## LiNi2IO6 (space group R3)
GGA-PBEsol results
calculated band gap: 0.2 eV

## Ti6Nb3FeRu2 (space group Cmmm), -1.5% uniaxial strain along [100]
GGA-PBEsol results
DOS within ~0.4 eV of E_F: 0.857 states/eV per atom
energy relative to the unstrained structure: 1.344 meV atom⁻¹
uniaxial stress (+ tensile, − compressive): -1.800 GPa

## Pr2O2S (space group P-3m1), +1.5% biaxial strain in the (11-20) plane, other dimensions held
GGA-PBEsol results
avg. NN distance r_NN: 2.457 Å
minimum first-shell distance around Pr: 2.333 Å
d_max from Pr to its first coordination shell: 2.359 Å

## Fe5Al3 (space group Cmmm)
GGA-PBEsol results
DOS within ~0.2 eV of E_F: 0.967 states/eV per atom
spin polarisation near the Fermi level: -32.79 %
largest single-site spin moment (m_max): 2.007 μB

## AgI3 (space group R-3m), at 6 GPa
GFN1-xTB (tight binding) results
volume: 32 Å3/atom

## ordered Hg0.5Mg0.5S (space group R3m)
LAK results
volume: 25 Å3/atom

## C4H6N2Te2Pb (space group Pmmn), at 1 GPa
G0W0+BSE results
refractive index at 589 nm including excitonic effects: 2.095

## Ti2Mo5 (space group I4/mmm)
PBEsol+DMFT results
maximum PM-phase persistent d-shell moment: 0.113 μB
highest instantaneous on-site magnetic moment of the d electrons: 1.766 μB
m*/m_band: 1.114

## Al2Ga2S5Se (space group C2)
Hartree-Fock results
calculated min. direct gap: 8.517 eV

## MgZn3S2Se2 (space group Pmm2)
GGA-PBEsol results
Debye temperature derived from elastic moduli: 295.9 K

## MnPt4Co5 (space group P4/m)
v2-sregTM results
total magnetic moment per atom: 1.3 Bohr magnetons per atom

## ordered Mg0.5Hg0.5Se (space group P-6m2)
GGA-PBEsol results
calculated band gap: 0.0 eV